We ran r2SCAN+rVV10 on the (100) surface of rock-salt SnTe (Fm-3m) (ending in SnTe over SnTe) and found that its change in distance of the outermost Sn atoms from the slab midplane on relaxation is -0.16 Å and its change in distance of the outermost Te atoms from the slab midplane on relaxation is -0.05 Å.
When InAgTeS(010) (Cc, no. 9) (outermost layer Ag, subsurface InTeS) is calculated with r2SCAN+rVV10, the change in distance of the outermost Ag atoms from the slab midplane on relaxation is -0.90 Å.
When the (010) surface of TbGa (Cmcm) (ending in Tb over Ga) is calculated with r2SCAN, the change in distance of the outermost Tb atoms from the slab midplane on relaxation is -0.11 Å.
We ran r2SCAN on the (010) face of zirconium selenite (Zr(SeO$_{3}$)$_{2}$) (P2$_{1}$/c, no. 14) (outermost layer O, subsurface O) and found that its change in distance of the outermost O atoms from the slab midplane on relaxation is -1.16 Å.
When the (0001) face of Y-Mg-Ni compound YMg$_{2}$Ni$_{9}$ (R$\bar{3}$m, no. 166) (outermost layer half a layer of Ni, subsurface Mg) is calculated with r2SCAN, the change in distance of the outermost Ni atoms from the slab midplane on relaxation is -0.09 Å.
We ran r2SCAN on the (010) face of Mg-Ag-In compound Mg$_{2}$Ag$_{2}$In (C2/c, no. 15) (outermost layer Mg$_{2}$Ag$_{2}$, subsurface In) and found that its change in distance of the outermost Ag atoms from the slab midplane on relaxation is -0.34 Å and its change in distance of the outermost Mg atoms from the slab midplane on relaxation is -0.10 Å.
When the (010) face of Sc-Co-Ga compound ScCoGa$_{2}$ (Cmcm, no. 63) (outermost layer Sc, subsurface 2 Ga) is calculated with r2SCAN, the change in distance of the outermost Sc atoms from the slab midplane on relaxation is -0.31 Å.
When the (11$\bar{2}$3) face of barium zirconium oxide (Ba$_{2}$Zr$_{7}$O$_{16}$) (R$\bar{3}$, no. 148) (outermost layer 2 O, subsurface 3 O) is calculated with r2SCAN, the change in distance of the outermost O atoms from the slab midplane on relaxation is -0.07 Å.
We ran r2SCAN on the (110) face of sodium lithium barium nitride (Na$_{14}$LiBa$_{14}$N$_{6}$) (Fm$\bar{3}$m, no. 225) (outermost layer 2 Ba, subsurface half a layer of Na and 2 Ba) and found that its change in distance of the outermost Ba atoms from the slab midplane on relaxation is -0.22 Å.
When the (010) surface of Mg2PdGa2 (C2/m) (ending in Mg2PdGa2 over Mg2PdGa2) is calculated with r2SCAN, the change in distance of the outermost Ga atoms from the slab midplane on relaxation is 0.25 Å and the change in distance of the outermost Pd atoms from the slab midplane on relaxation is -0.01 Å.
When the (11$\bar{2}$0) face of barium magnesium platinum oxide (Ba$_{3}$MgPtO$_{6}$) (R$\bar{3}$c, no. 167) (outermost layer 2 Ba, subsurface 2 O) is calculated with r2SCAN, the change in distance of the outermost Ba atoms from the slab midplane on relaxation is -0.15 Å.
When the (101) face of thallium copper sulfide (TlCu$_{2}$S$_{2}$) (I4/mmm, no. 139) (outermost layer half a layer of Tl, subsurface Cu) is calculated with r2SCAN, the change in distance of the outermost Tl atoms from the slab midplane on relaxation is -0.20 Å.